r2SCAN+rVV10 run on antipolar orthorhombic (Pbca) Hf0.5Zr0.5O2 with S on 3.12% of the anion sites, stress-free, one quasi-random Hf16Zr16O62S2 cell finished: effective coordination number of S = 3.6, mean bond length of S = 2.494 Å